Si(100)-(2×1):NH2,H (one pair per dimer, NH2 confined to one side of the dimer row), reaction Si-H* + Hf(MeCp)2Me(OMe) → Si-Hf(MeCp)2(OMe)* + CH4 (Hf(MeCp)2Me(OMe) = methoxo(methyl)bis(methylcyclopentadienyl)hafnium), 1.18 nm² supercell by rev-vdW-DF2//r2SCAN+rVV10 (remark: not checked against measurements) → reaction energy between isolated reactants and isolated products -0.65 eV, reaction energy from the separated reactants to the separated products, with the surface annealed -0.85 eV
bare W(110), tetrakis(dimethylamido)zirconium adsorbed on a full inhibitor layer of aniline (bound by aniline → C6H6N* + ½ H2; 2.7 per nm²), less one molecule per cell,, 1.48 nm² cell by r2SCAN+rVV10 (remark: its electronic state is in doubt) → closest-contact distance r_min from adsorbate H to inhibitor H 2.05 Å, vertical distance of the precursor's Zr above the undisturbed layer's highest heavy atom 3.4 Å, q_Bader of the adsorbed molecule -0.05 e
amorphous Si3N4 with 4.3 NH2 and 4.3 NH per nm², reaction [C8H17O3P]H* + HfCp(NMe2)3 → [C8H17O3P]Hf(C5H5)(NMe2)2* + HNMe2 (HfCp(NMe2)3 = (cyclopentadienyl)tris(dimethylamido)hafnium) at a full inhibitor layer of octylphosphonic acid (bound by OctPO3H2 + NH2* → PC8H18O3* + NH3; 4.3 per nm²), 1.16 nm² cell by optB88-vdW//r2SCAN+rVV10 (remark: not checked against measurements; from a constrained structure, not a true saddle; its edge-sharing tetrahedra may be unusually reactive; one patch of a glass that a learned potential made; the slab has a lower form) → transition-state level, with the zero of energy at the separated reactants 5.07 eV, Ea from the adsorbed state 5.96 eV
Cu2O(100) with 5.6 bridging OH per nm² (a model of copper's native oxide), bis(ethylcyclopentadienyl)ruthenium adsorbed on a full inhibitor layer of 3-hexyne (bound by hexyne + H* → C6H11*; 2.8 per nm²), 1.43 nm² cell by rev-vdW-DF2//r2SCAN+rVV10 (remark: not checked against measurements) → adsorption energy of the intact molecule, negative when bound -0.63 eV
clean Cu(111), reaction RuCpEt(CO)2 → Ru(C5H5)Et(CO)* + CO* (RuCpEt(CO)2 = dicarbonyl(cyclopentadienyl)(ethyl)ruthenium) at a full inhibitor layer of butanethiol (bound by BuSH → C4H9S* + ½ H2; 6.1 per nm²), supercell area 1.48 nm², p_gas = 10 Pa by transition-state theory on optB88-vdW//r2SCAN+rVV10 (remark: not checked against measurements; a surface atom is drawn up, over an unknown barrier; from a constrained structure, not a true saddle; its electronic state is in doubt; with estimated vibrations) → Arrhenius activation energy for reaction from the adsorbed state (250 °C) 3.57 eV, log k (base 10, k in s⁻¹) for the surface reaction from the adsorbed state at 250 °C -22.1, log10 of the reaction probability at 250 °C -35.9
bare TiN(100), tricarbonyl(trimethylenemethane)ruthenium adsorbed on a full inhibitor layer of isopropanol (bound by iPrOH → C3H7O* + ½ H2; 5.0 per nm²), less one molecule per cell,, 1.78 nm² cell by optB88-vdW//r2SCAN+rVV10 (remark: not checked against measurements; its electronic state is in doubt) → adsorption energy of the intact molecule, negative when bound -0.73 eV
F-terminated amorphous HfO2 (6.7 F nm⁻²), reaction [C4H9S]* + Ru(tmm)(CO)3 → [C4H9S]Ru(tmm)(CO)2* + CO (Ru(tmm)(CO)3 = tricarbonyl(trimethylenemethane)ruthenium) at a full inhibitor layer of butanethiol (bound by BuSH + F* → C4H9S* + HF; 4.2 per nm²), supercell area 1.19 nm², p_gas = 10 Pa by transition-state theory on optB88-vdW//r2SCAN+rVV10 (remark: not checked against measurements; an unconfirmed saddle; one patch of a glass that a learned potential made; the slab has a lower form; with estimated vibrations) → Arrhenius activation energy for reaction from the adsorbed state (250 °C) 2.22 eV, log k (base 10, k in s⁻¹) for the surface reaction from the adsorbed state at 250 °C -8.7, log10(k_rev/s⁻¹) at 250 °C 9.3, log10 of the reaction probability at 250 °C -18.9
clean Mo(110), reaction [C5H13O2Si]* + Ru(tmm)(CO)3 → [C5H13O2Si]Ru(tmm)(CO)2* + CO (Ru(tmm)(CO)3 = tricarbonyl(trimethylenemethane)ruthenium) at a full inhibitor layer of trimethoxy(propyl)silane (bound by Si(nPr)(OMe)3 → SiC5H13O2* + CH2O* + ½ H2; 2.0 per nm²), supercell area 1.54 nm², p_gas = 10 Pa by transition-state theory on rev-vdW-DF2//r2SCAN+rVV10 (remark: not checked against measurements; from a constrained structure, not a true saddle; with estimated vibrations) → log k (base 10, k in s⁻¹) for the surface reaction from the adsorbed state at 250 °C -8.1
amorphous Al2O3 with 7.2 OH per nm², reaction O-[C3H9Si]* + MoO2(acac)2 → O-MoO(acac)2(O[C3H9Si])* (MoO2(acac)2 = bis(acetylacetonato)dioxomolybdenum) at a full inhibitor layer of (dimethylamino)trimethylsilane (bound by SiMe3(NMe2) + H* → SiC3H9* + C2H7N; 2.7 per nm²), 1.11 nm² cell by r2SCAN+rVV10 (remark: not checked against measurements; one patch of a glass that a learned potential made; the slab has a lower form) → transition-state level, with the zero of energy at the separated reactants 0.89 eV, Ea from the adsorbed state 1.79 eV, energy of the adsorbed products relative to the separated reactants 0.16 eV
methylated amorphous SiO2 (a model of SiOCH), with 2.8 Si-CH3 and 1.4 OH per nm², carrying the product of O-H* + Mo(NMe2)4 → O-Mo(NMe2)3* + HNMe2, reaction Mo(NMe2)3* + H2 → MoH(NMe2)2* + HNMe2, 1.45 nm² cell, gas at 10 Pa by transition-state theory on rev-vdW-DF2//r2SCAN+rVV10 (remark: not checked against measurements; a bond of the adsorbed molecule is much longer than in the gas; one patch of a glass that a learned potential made; the reference surface isn't in its lowest form; the reference surface relaxed to a lower form; the slab may have a lower form) → Arrhenius activation energy for reaction from the adsorbed state (250 °C) 1.18 eV, log k (base 10, k in s⁻¹) for the surface reaction from the adsorbed state at 250 °C 1.5
bare Ru(0001), reaction C8H10N* + H2 → PhNMe2 + H* at a full inhibitor layer of N,N-dimethylaniline (bound by PhNMe2 → C8H10N* + ½ H2; 1.9 per nm²), 1.57 nm² cell, gas at 10 Pa by transition-state theory on optB88-vdW//r2SCAN+rVV10 (remark: r2SCAN+rVV10 missed its lab check on layers' densities and losses; a lower path may exist; the saddle may be that of another motion) → Arrhenius activation energy for reaction from the adsorbed state (250 °C) 0.51 eV, log k (base 10, k in s⁻¹) for the surface reaction from the adsorbed state at 250 °C 7.0, log10(k_rev/s⁻¹) at 250 °C 4.3, log10 of the reaction probability at 250 °C -9.2
OH-terminated hexagonal La2O3(0001) at a coverage of 10.0 OH nm⁻², reaction [C4H9S]* + HfCl4 → Cl* + [C4H9S]HfCl3 at a full inhibitor layer of butanethiol (bound by BuSH + OH* → C4H9S* + H2O; 5.8 per nm²), less one molecule per cell,, 1.20 nm² supercell by HSE06-D3(BJ)//r2SCAN+rVV10 (remark: not checked against measurements; from a constrained structure, not a true saddle; other bonds change too; the slab has a lower form; the surface has many forms, and lower ones may exist; the true top may be higher) → transition-state level, with the zero of energy at the separated reactants 0.06 eV, Ea from the adsorbed state 0.73 eV
disordered RuO2/Ru(0001) with 3.8 OH nm⁻², a stand-in for ruthenium's native oxide, reaction RuCpEt(CO)2 → C9H9O2Ru* + H* (by C-H scission; RuCpEt(CO)2 = dicarbonyl(cyclopentadienyl)(ethyl)ruthenium), supercell area 1.57 nm², p_gas = 10 Pa by transition-state theory on r2SCAN+rVV10 (remark: this method missed its lab check on sticking probabilities; one patch of a glass that a learned potential made; the product can fall back, so it assumes a further step that takes 1 s) → log10 of the site-normalized net reaction rate in s⁻¹ at 150 °C, with competing channels neglected 3.0, log10 of the site-normalized net reaction rate in s⁻¹ at 250 °C, with competing channels neglected 0.7, log10 of the site-normalized net reaction rate in s⁻¹ at 350 °C, with competing channels neglected -1.7, log10 of the site-normalized net reaction rate in s⁻¹ at 450 °C, with competing channels neglected -3.5
a-WO3 with 4.1 OH/nm² (W native oxide model), reaction C5H13O3Si* + H2 → C5H14O3Si + H* at a full inhibitor layer of trimethoxy(propyl)silane (bound by Si(nPr)(OMe)3 + H* → SiC5H13O2* + CH4O; 2.0 per nm²), 1.46 nm² supercell by HSE06-D3(BJ)//r2SCAN+rVV10 (remark: r2SCAN+rVV10 missed its lab check on layers' densities and losses; one patch of a glass that a learned potential made; the adsorbed and transition states count from slightly different forms of the surface; the reference surface relaxed to a lower form) → Ea from the adsorbed state 2.07 eV
bare Rh(111), RuO4 adsorbed, 0.99 nm² cell by optB88-vdW//r2SCAN+rVV10 (remark: not checked against measurements; a bond of the adsorbed molecule is much longer than in the gas; its electronic state is in doubt; r2SCAN+rVV10's magnetism here may be an artefact) → adsorption energy of the intact molecule, negative when bound -2.79 eV
distorted cubic TaN(100), bare, HfCl4 adsorbed on a full inhibitor layer of ethanol (bound by EtOH → C2H5O* + ½ H2; 7.8 per nm²), less one molecule per cell,, 1.54 nm² supercell by optB88-vdW//r2SCAN+rVV10 (remark: not checked against measurements; its electronic state is in doubt; the adsorbed precursor has a lower state, perhaps behind a barrier; the ideal slab's distortion is peculiar to this cell) → adsorption energy of the intact molecule, negative when bound -0.50 eV
O-Ru(cymene)(chd·H)*-decorated amorphous TiO2 (4.1 OH per nm²), made by O-H* + Ru(cymene)(chd) → O-Ru(cymene)(chd·H)*, reaction Ru(cymene)(chd·H)* + H2 → RuH(cymene)* + chd·H2, supercell area 1.46 nm², p_gas = 10 Pa by transition-state theory on HSE06-D3(BJ)//r2SCAN+rVV10 (remark: not checked against measurements; one patch of a glass that a learned potential made) → Ea for desorption of the gaseous product (Arrhenius, 250 °C) 0.91 eV, log10 of the desorption rate constant of the gaseous product in s⁻¹ at 250 °C 8.3
hydroxylated monoclinic ZrO2(-111) facet bearing 4.5 bridging OH groups per square nanometer, reaction [C2H3O2]* + HfCl4 → Cl* + [C2H3O2]HfCl3* at a full inhibitor layer of acetic acid (bound by AcOH + OH* → C2H3O2* + H2O; 4.5 per nm²), less one molecule per cell,, 1.33 nm² supercell by rev-vdW-DF2//r2SCAN+rVV10 (remark: not checked against measurements; a higher saddle may lie on the way; an unconfirmed saddle) → transition-state level, with the zero of energy at the separated reactants -1.58 eV, Ea from the adsorbed state 0.27 eV
native oxide of molybdenum, modeled as amorphous MoO3 with 4.1 OH per nm², MoCl5 adsorbed on a full inhibitor layer of (dimethylamino)trimethylsilane (bound by SiMe3(NMe2) + H* → SiC3H9* + C2H7N; 2.7 per nm²), less one molecule per cell,, 1.46 nm² supercell by optB88-vdW//r2SCAN+rVV10 (remark: not checked against measurements; one patch of a glass that a learned potential made) → adsorption energy of the intact molecule, negative when bound -1.36 eV